{"compound": "ordered Cs₀.₂₅Rb₀.₇₅Au", "space_group": "R-3m, #166", "method": "DFT (r2SCAN)", "density [g/cm³]": 6.86, "energy above competing phases [meV/atom]": 20, "cohesive energy [eV/atom]": 2.39}
{"compound": "CaSn(CO₃)₂", "space_group": "P-1, #2", "method": "DFT (r2SCAN)", "density [g/cm³]": 3.51, "cohesive energy [eV/atom]": 5.66}
{"compound": "BiPtTiO6", "space_group": "P312", "method": "r2SCAN+rVV10", "density [g/cm³]": 8.32, "energy above competing phases [meV/atom]": 79, "cohesive energy [eV/atom]": 5.12}
{"compound": "MgZnBeO₃", "space_group": "Cmc2₁, #36", "method": "DFT (r2SCAN)", "density [g/cm³]": 4.67, "energy above competing phases [meV/atom]": 62, "cohesive energy [eV/atom]": 5.05}
{"compound": "SrTiC", "space_group": "C2/m, #12", "method": "DFT (r2SCAN)", "density [g/cm³]": 2.91, "energy above competing phases [meV/atom]": 243, "cohesive energy [eV/atom]": 5.11, "states at Fermi level [per eV per atom]": 0.39}
{"compound": "AgZnAlO3", "space_group": "Cm", "method": "DFT (r2SCAN)", "density [g/cm³]": 6.00, "energy above competing phases [meV/atom]": 63, "cohesive energy [eV/atom]": 4.68}
{"compound": "ordered Bi₂B₉Se₀.₅S₈.₅", "space_group": "P1, #1", "method": "r2SCAN+rVV10", "density [g/cm³]": 4.17, "energy above competing phases [meV/atom]": 32, "cohesive energy [eV/atom]": 4.88}
{"compound": "BaV₂O₅(OH)", "space_group": "Pm, #6", "method": "r2SCAN+U", "density [g/cm³]": 4.14, "energy above competing phases [meV/atom]": 178}
{"compound": "YZn₂MoO₆", "space_group": "Pca2₁, #29", "method": "DFT (r2SCAN)", "density [g/cm³]": 5.55, "energy above competing phases [meV/atom]": 67, "cohesive energy [eV/atom]": 5.33}
{"compound": "Ga7B3", "space_group": "Fm-3", "method": "DFT (r2SCAN)", "density [g/cm³]": 5.54, "energy above competing phases [meV/atom]": 160, "cohesive energy [eV/atom]": 3.68, "states at Fermi level [per eV per atom]": 0.11}
{"compound": "PdHf₂O₆", "space_group": "C2/c, #15", "method": "DFT (r2SCAN)", "density [g/cm³]": 9.30, "energy above competing phases [meV/atom]": 117, "cohesive energy [eV/atom]": 6.33}
{"compound": "ScHgAl", "space_group": "F-43m", "method": "SCAN", "density [g/cm³]": 6.99}
{"compound": "Ca3Cu8O11", "space_group": "P2/m", "method": "r2SCAN+U", "density [g/cm³]": 5.07, "energy above competing phases [meV/atom]": 55}
{"compound": "Cu₂VO₃", "space_group": "P2₁, #4", "method": "r2SCAN+U", "density [g/cm³]": 5.60, "energy above competing phases [meV/atom]": 35}
{"compound": "YIF₈", "space_group": "P2₁, #4", "method": "r2SCAN+rVV10", "density [g/cm³]": 3.82, "energy above competing phases [meV/atom]": 78, "cohesive energy [eV/atom]": 4.07}
{"compound": "Au5BO4", "space_group": "P1", "method": "DFT (r2SCAN)", "density [g/cm³]": 12.09, "energy above competing phases [meV/atom]": 69, "cohesive energy [eV/atom]": 4.09, "states at Fermi level [per eV per atom]": 0.12}
{"compound": "YCoHfN3", "space_group": "R3m", "method": "DFT (r2SCAN)", "density [g/cm³]": 8.14, "energy above competing phases [meV/atom]": 88, "cohesive energy [eV/atom]": 6.24}
{"compound": "TiRuTeO₇", "space_group": "C2, #5", "method": "r2SCAN+rVV10", "density [g/cm³]": 5.98, "energy above competing phases [meV/atom]": 18, "cohesive energy [eV/atom]": 5.18}
{"compound": "B6C12N7", "space_group": "R-3c", "method": "r2SCAN+rVV10", "density [g/cm³]": 2.31, "energy above competing phases [meV/atom]": 42, "cohesive energy [eV/atom]": 7.18}
{"compound": "Sr2TiReO6", "space_group": "I4/m", "method": "DFT (r2SCAN)", "density [g/cm³]": 6.86, "cohesive energy [eV/atom]": 6.18}
{"compound": "MgZrAs₂Se₆", "space_group": "R3, #146", "method": "r2SCAN+rVV10", "density [g/cm³]": 5.07, "energy above competing phases [meV/atom]": 117, "cohesive energy [eV/atom]": 3.73}
{"compound": "Sr4Be3Si20", "space_group": "Pm-3n", "method": "DFT (r2SCAN)", "density [g/cm³]": 2.96, "energy above competing phases [meV/atom]": 41, "cohesive energy [eV/atom]": 4.31, "states at Fermi level [per eV per atom]": 0.15}
{"compound": "LiMnAs", "space_group": "P4/nmm, #129", "method": "DFT (r2SCAN)", "density [g/cm³]": 4.35, "energy above competing phases [meV/atom]": -58, "cohesive energy [eV/atom]": 3.27, "lab value": "density = 4.02 g/cm³ (LiMnP type, measured density)"}
{"compound": "FeSc₂Ga₂O₆N", "space_group": "P6₃mc, #186", "method": "r2SCAN+U", "density [g/cm³]": 4.90, "energy above competing phases [meV/atom]": 65}
{"compound": "Ba₂Sc₂Te₅", "space_group": "C2/m, #12", "method": "DFT (r2SCAN)", "density [g/cm³]": 5.10, "energy above competing phases [meV/atom]": 72, "cohesive energy [eV/atom]": 4.30}
{"compound": "Mn3HTe2Br", "space_group": "P2221", "method": "r2SCAN+rVV10", "density [g/cm³]": 4.98, "energy above competing phases [meV/atom]": 94, "cohesive energy [eV/atom]": 3.25}
{"compound": "Ge (germanium)", "space_group": "R-3c, #167", "method": "DFT (r2SCAN)", "density [g/cm³]": 5.79, "energy above competing phases [meV/atom]": 440, "cohesive energy [eV/atom]": 3.44, "states at Fermi level [per eV per atom]": 0.31, "lab value": "Ge (Fd-3m): cohesive energy = 4.07 eV per atom (heat of sublimation); Ge (fcc, Fd-3m): density = 5.32 g/cm³ (293 K)"}
{"compound": "Ti8C3N", "space_group": "P63mc", "method": "DFT (r2SCAN)", "density [g/cm³]": 4.62, "energy above competing phases [meV/atom]": 39, "cohesive energy [eV/atom]": 6.32, "states at Fermi level [per eV per atom]": 0.58}
{"compound": "In₂GeO₂", "space_group": "P-42₁m, #113", "method": "DFT (r2SCAN)", "density [g/cm³]": 5.76, "energy above competing phases [meV/atom]": 12, "cohesive energy [eV/atom]": 4.10}
{"compound": "BaCo4Pt2", "space_group": "C2/m", "method": "DFT (r2SCAN)", "density [g/cm³]": 10.31, "energy above competing phases [meV/atom]": 96, "cohesive energy [eV/atom]": 4.89, "states at Fermi level [per eV per atom]": 0.51}
{"compound": "BaSiBi2", "space_group": "P21", "method": "DFT (r2SCAN)", "density [g/cm³]": 7.01, "energy above competing phases [meV/atom]": 66, "cohesive energy [eV/atom]": 3.35, "states at Fermi level [per eV per atom]": 0.15}
{"compound": "MgReN3", "space_group": "C2/c", "method": "DFT (r2SCAN)", "density [g/cm³]": 3.79, "cohesive energy [eV/atom]": 4.95}